PBEsol ΔSCF on r²SCAN+rVV10 geometries predicts that a surface Al atom (bonded to 3 O, and to F of the adsorbate; 0.2 Å above the adsorbate-free surface's top heavy atom) beside reacted SiMe3F (split into C2H6FSi (on Al and O) and CH3 (on Al)) on clean (0001)-oriented α-Al<sub>2</sub>O<sub>3</sub> surface (θ = 0.73 nm⁻²) (remark: its lab check passed, but had no case like this; its calibration, in a metal, may not carry over; other products may be lower) has an Al 2p3/2 core-electron binding energy (CEBE) from the adsorbate-free substrate's vacuum level on a scale anchored to one measured line of 78.83 eV.